perovskite SrTiO3 with 1 Ba for Sr in 4 formula units, (001) film clamped to the lattice of SrRuO3, space group Pm, pseudocubic axes a ≤ b, single domain at 0 K and fixed strain; PBEsol (remark: the same calculation in r2SCAN+rVV10 missed its lab check; for one orientation of the dopants; the cell is polar, so this may be a frozen ferroelectric's response; omits the quantum motion that keeps real SrTiO3 non-polar); lowest principal static dielectric constant 73.0; second-largest principal static dielectric constant 690; highest principal value of the static permittivity tensor 960
polar orthorhombic (Pca21) HfO2 with Zr on 75% of the cation sites, with the dopants filling adjacent cation planes in turn, normal to the polar phase's a axis, stress-free, Zr24Hf8O64 cell, uniform polarization reversal through the tetragonal structure; r2SCAN+rVV10 (remark: this method missed its lab check; real films switch at far lower fields); intrinsic coercive field from max. dE/dP along the path, forward switching 12.8 MV/cm; homogeneous-switching coercive field from the path's steepest slope, backward 12.8 MV/cm